According to r2SCAN meta-GGA, hexagonal Zn18TaW17N36 (P-6m2) has a ΔHf of -0.43 eV/atom.
At the r2SCAN meta-GGA level, monoclinic CaCu2Sn2 (C2/m) shows a ΔHf of -0.34 eV/atom.